DFT results

1. RuLaSr2O6 [P-1, triclinic]: SevenNet-l3i5+D3(BJ) (machine-learned potential) (remark: not the ground state) ΔH_f -2.4 eV/atom
2. ZnGeO3 [C2/m, monoclinic]: PBEsol ΔH_f -1.6 eV/atom
3. CuSiSbS [R3m, rhombohedral]: r²SCAN ΔH_f -0.2 eV/atom
4. Pb6S2TeSe3 [Cm, monoclinic]: r²SCAN ΔH_f -0.6 eV/atom
5. AuKSe2 [P4/mbm, tetragonal]: r²SCAN ΔH_f -0.7 eV/atom
6. Zn2SrSiAs [I4mm, tetragonal]: r²SCAN ΔH_f -0.4 eV/atom
7. Ni2ScCaAs2 [P-3m1, trigonal]: optB86b-vdW (remark: doubtful: it includes the strain energy of another functional's geometry) ΔH_f -0.9 eV/atom
8. Sc2InAlN4 [P4mm]: PBEsol ΔH_f -1.2 eV/atom
9. AlGaYN3 [P6_3mc, hexagonal]: PBEsol ΔH_f -1.0 eV/atom
10. ZnCa2O2ClBr [I4mm, tetragonal]: r²SCAN ΔH_f -2.4 eV/atom
11. HgLiCsS2 [I-4m2, tetragonal]: PET-MAD-S 1.6 (machine-learned potential) ΔH_f -1.1 eV/atom
12. VMoN2 [P-3m1]: LAK ΔH_f -0.8 eV/atom
13. ordered Ba0.25Ca0.75Si2 [R32, rhombohedral]: PET-MAD-S 1.6 (machine-learned potential) ΔH_f -0.4 eV/atom
14. Ga2InN2Sb [Cm]: PBEsol ΔH_f 0.0 eV/atom
15. K2BaSrI6 [R3]: r²SCAN+D4 (remark: doubtful: it includes the strain energy of another functional's geometry) ΔH_f -2.1 eV/atom
16. SnFe2I6 [C2/m]: rVV10 ΔH_f -0.5 eV/atom
17. Ga4InCuO8 [F-43m, cubic]: r²SCAN ΔH_f -1.8 eV/atom
18. Pt2Zr2Sr [I4/mmm, tetragonal]: PBEsol ΔH_f -0.8 eV/atom
19. YOs [P63/mmc]: PBEsol ΔH_f -0.1 eV/atom
20. NaCsSeO4 [I-4]: PBEsol ΔH_f -1.4 eV/atom
21. Al3NiPtCo [P4mm, tetragonal]: HSE06 (remark: doubtful: it includes the strain energy of another functional's geometry) ΔH_f -0.8 eV/atom
22. Al2IrRu3Ti2 [I-4m2, tetragonal]: r²SCAN+SOC ΔH_f -1.0 eV/atom
23. ordered Cd0.5Hg0.25Zn0.25Se [R3m, rhombohedral]: r²SCAN+SOC (remark: doubtful: it includes the strain energy of another functional's geometry) ΔH_f -0.6 eV/atom
24. Bi5SbO8S [P1, triclinic]: PBEsol ΔH_f -1.1 eV/atom
25. ordered HfTe0.5Se1.5 [Cm, monoclinic]: PBEsol (remark: doubtful: it includes the strain energy of another functional's geometry) ΔH_f -1.2 eV/atom
26. Sn2PbHgS3Se [Pm, monoclinic]: LDA ΔH_f -0.4 eV/atom
27. Bi3Zn2Ca2Ba2As [Cm, monoclinic]: MACE-MPA-0+D3(BJ) (machine-learned potential) ΔH_f -0.8 eV/atom
28. CaSrICl3 [R3m]: PBEsol ΔH_f -2.3 eV/atom
29. NiRuSi2 [Cm, monoclinic]: r²SCAN ΔH_f -0.5 eV/atom
30. Al6WNbNi4 [C2/m, monoclinic]: optB86b-vdW (remark: doubtful: it includes the strain energy of another functional's geometry) ΔH_f -0.4 eV/atom
31. Zn2GeO4 [Imma]: r²SCAN ΔH_f -1.7 eV/atom
32. NbRuRhPt [Pmmm]: r²SCAN ΔH_f -0.6 eV/atom